formula; space group; system; experiment; method; remark; result
gadolinium protactinium arsenide (GdPaAs2); P4/mmm; -; -; r²SCAN; -; mean atomic volume 25.0 Å^3/atom
hafnium indium nitride (Hf4InN); P2/m; single lithium impurity atom; -; r²SCAN; -; "ΔH_sol(Li) 0.57 eV; solution enthalpy ΔH_sol of Li at the solid solubility limit 0.80 eV; ΔV per Li atom -1.3 Å^3"
Ga7BSe20; Cm; (010) surface; -; r2SCAN+rVV10; perhaps lowered by a distortion; surface energy γ 0.45 J m-2
zirconium tin oxide (ZrSnO3); R-3; -; -; r²SCAN; -; "shear modulus 20 GPa; Young's modulus (Y) 48 GPa"
Li2TiTeO6; Pnn2; -; -; r²SCAN; -; E_form -2.21 eV atom⁻¹
Ag16Zn8Si8Se31S; P1; (100) slab; -; r²SCAN; -; surface energy γ 0.32 J m-2
GdCl3 (gadolinium chloride); Cmcm; -; GdCl3 (P63/m): saturation moment per atom = 1.75 μB; r²SCAN; the magnetic order is undecided; total magnetic moment per atom 1.75 μB/atom
Hf4Co2In3Ga2; C2/m; -; -; r²SCAN; -; "density ρ 10.73 g/cm³; signed distance to the hull of all other phases (positive above) 160 meV per atom; cohesive energy per atom 4.61 eV atom⁻¹; total DOS at the Fermi energy 0.34 per eV per atom"